DFT results

| compound | space group | case | experimental value | method | remark | result |
|---|---|---|---|---|---|---|
| TiMo2S6 | P-31m, #162 | - | - | DFT-LDA | - | mean density of states in a window of roughly ±0.2 eV centred on E_F 0.512 states/eV per atom |
| YCoIn5 | P4/mmm, #123 | +2.4% uniaxial strain along [001] | - | TM | - | mean density of states in a window of roughly ±0.2 eV centred on E_F 0.382 states/eV per atom |
| ZrRhPdCo | Pmmm, #47 | - | - | PET-OMat-S (machine-learned potential) | - | E_form -0.53 eV atom⁻¹ |
| C6H8B2O4 | P-1 | +2.4% biaxial strain in the (010) plane, other dimensions held | - | evGW@r2SCAN | - | theoretical E_g 6.66 eV |
| Ti3GaC | Pm-3m, #221 | - | - | PET-OMat-S (machine-learned potential) | - | K_0 149 GPa |
| Ba2MnMoO6 | I4/m, #87 | on the lattice of Sr2MnMoO6 | - | hybrid DFT (HSE06) | doubtful | theoretical E_g 0.00 eV |
| Ta3Nb2WC6 | P3m1, #156 | - | - | PET-OMat-S (machine-learned potential) | - | lowest zone-center optical phonon frequency (negative if imaginary) 50.06 1/cm |
| CrMoCN | P3m1, #156 | -1% biaxial strain in the (0001) plane | - | DFT (PBEsol) | - | mean density of states in a window of roughly ±0.2 eV centred on E_F 0.473 states/eV per atom; Fermi-surface average of v_F 4.299 10⁵ m/s; strain energy per atom 4.355 meV per atom; avg. in-plane stress (+ = tension) -7.567 GPa |
| ordered CdGe0.5Si0.5N2 | I-42m, #121 | - | - | DFT (PBEsol) | - | cell volume per atom 12.3 Å³/atom |
| C4F6 | R-3m, #166 | at 1.5 GPa | - | PET-MAD-S 1.6+D3(BJ) (machine-learned potential) | - | cell volume per atom 11.8 Å³/atom |
| MgVIr4Ga2 | P4/mmm | - | - | DFT (r2SCAN) | - | total magnetic moment per atom 0.14 μB/atom |
| RhCu7 | Fm-3m, #225 | - | - | DFT (PBEsol) | - | mean density of states in a window of roughly ±0.2 eV centred on E_F 0.462 states/eV per atom |
| C2H8N6NiS2 | P21/c, #14 | at 2 GPa | - | rVV10 | doubtful | hole effective mass m_h* harmonically averaged over directions 4.556 m_e |
| Ta3WB4 | Pm, #6 | - | - | DFT (r2SCAN) | - | ρ 14.51 g/cm³; average nearest-neighbor distance 2.129 Å |
| Ga4GeSb2Se | I-42m, #121 | - | - | PET-MAD-S 1.6 (machine-learned potential) | - | K_0 52 GPa |
| K2NaUI6 | Fm-3m, #225 | - | - | hybrid DFT (HSE06) | - | theoretical E_g 2.54 eV |
| β-O | - | +2% biaxial strain in the (0001) plane, other dimensions held | - | HSE06+D3 | - | theoretical E_g 4.35 eV |
| HfAgF6 | R-3, #148 | - | - | DFT-LDA | doubtful: a missing or small moment may come from starting with too little spin, or none | mean density of states in a window of roughly ±0.2 eV centred on E_F 0.957 states/eV per atom |
| ScTaO4 | P21, #4 | +1.5% shear strain between [100] and [010] | - | DFT (r2SCAN) | doubtful: the cell may not be fully relaxed | hole effective mass m_h* harmonically averaged over directions 3.414 m_e |
| Ca2C3 | Pnnm | - | - | hybrid DFT (HSE06) | - | ρ 2.240 g/cm³; average nearest-neighbor distance 1.792 Å; lattice parameter a 5.533 Å; b lattice parameter 7.034 Å; c 4.425 Å; average Ca-site bond length (5 nearest neighbors) 2.551 Å |
| CsAs4N3O6 | P6/mmm | +3.6% shear strain between [1-100] and [11-20] | - | hybrid DFT (HSE06) | - | average nearest-neighbor distance 1.771 Å; minimum first-shell distance around Cs 3.308 Å; maximum first-shell bond length around cesium 3.373 Å |
| ordered Na0.5Li0.5RuSe3 | C2, #5 | - | - | DFT (PBEsol) | - | E_form -0.43 eV atom⁻¹ |
| LaCuCoP2 | I-4m2, #119 | - | - | DFT (PBEsol) | - | E_form -0.89 eV atom⁻¹ |
| PbZnSSe | R3m | at 1 GPa | - | r2SCAN+rVV10 | - | theoretical E_g 0.43 eV |
| PdCo2Pt5Ni2 | P2/m, #10 | +2% uniaxial strain along [100] | - | DFT (r2SCAN) | - | cell volume per atom 13.8 Å³/atom |
| Nb3B4 | Immm, #71 | +2.4% biaxial strain in the (010) plane | - | PET-MAD-S 1.6 (machine-learned potential) | - | strain energy per atom 18.70 meV per atom; avg. in-plane stress (+ = tension) 11.75 GPa |
| ScIn2Te4 | R-3m | - | - | r2SCAN+D3(BJ) | - | theoretical E_g 0.00 eV |
| kotulskite (PdTe) | - | - | - | PBEsol+DMFT | - | maximum long-time d-shell magnetic moment in the paramagnetic phase 0.026 μ_B; instantaneous d-shell moment (maximum over sites) 0.747 μ_B; quasiparticle mass enhancement 1.032 |
| V4CrRu3 | P4/mmm, #123 | on the lattice of V4CrFe3 | - | DFT (PBEsol) | - | average nearest-neighbor distance 2.445 Å; avg. 1NN shell distance (Ru site) 2.603 Å |
| α-B | - | +0.8% biaxial strain in the (11-20) plane | unstrained B (β-rhombohedral, R-3m): electron mass = 4.5 m_e | hybrid DFT (HSE06) | doubtful | effective mass of electrons 0.65 m_e |
| LuCu2GeP | I4mm, #107 | - | - | DFT (PBEsol) | - | mean density of states in a window of roughly ±0.2 eV centred on E_F 0.443 states/eV per atom |
| AlB5N3Sb3 | Amm2, #38 | - | - | SCAN | doubtful: it includes the strain energy of another functional's geometry | E_form 0.25 eV atom⁻¹ |